| formula | space group | system | method | ionization potential [eV] |
|---|---|---|---|---|
| La(H$_2$PO$_2$)$_3$·H$_2$O(1 $\bar{1}$ 0) | P$\bar{1}$, No. 2 | H-terminated, with H$_2$O, PO, 2 H, O, PO, H, LaP and 2 O beneath, from the bulk band edges | HSE06 hybrid DFT | 7.84 |
| Hf$_3$SiO$_8$(1 1 0) | P$\bar{4}$3m, No. 215 | terminated by 2 O, with 2 Hf beneath, from the bulk band edges | HSE06 hybrid DFT | 7.86 |
| SrBiSe2F | P4/nmm | (111) surface, ending in half a plane of F over Se, from the bulk band edges | r2SCAN+rVV10 | 5.16 |
| X2-Lu$_2$SiO$_5$(0 0 1) | - | Lu-terminated, with O beneath, from the bulk band edges | r2SCAN meta-GGA | 5.15 |
| Gd$_3$La$_5$O$_{12}$(0 0 1) | P1, No. 1 | LaO$_2$-terminated, with O and 2 La beneath, from the bulk band edges | r2SCAN meta-GGA | 4.18 |
| HgCu$_2$O$_4$(0 0 1) | I4$_1$/amd, No. 141 | terminated by a half layer of Hg, with 2 O beneath, from the bulk band edges | HSE06 hybrid DFT | 6.69 |
| NaBr·2H$_2$O(0 1 0) | P2$_1$/c, No. 14 | H-terminated, with O beneath, from the bulk band edges | r2SCAN+rVV10 | 6.80 |
| HfS$_3$(1 0 1) | P2$_1$/m, No. 11 | S-terminated, with S and HfS beneath, from the bulk band edges | HSE06 hybrid DFT | 6.37 |
| Ni$_2$Ag$_2$TeO$_6$(0 0 1) | C2/m, No. 12 | terminated by a half layer of Ag, with 3 O beneath, from the bulk band edges | HSE06 hybrid DFT | 4.30 |
| Bi$_2$Ba$_3$Se$_6$(0 0 1) | C2/m, No. 12 | Se-terminated, with Ba beneath, from the bulk band edges | r2SCAN+rVV10 | 5.00 |
| triclinic Mg$_2$B$_2$O$_5$(1 0 $\bar{1}$) | - | O-terminated, with Mg beneath, from the bulk band edges | HSE06 hybrid DFT | 7.45 |
| Rb8Fe2O7 | P21/c | (100) surface, ending in O over Rb, from the bulk band edges | HSE06 hybrid DFT | 3.13 |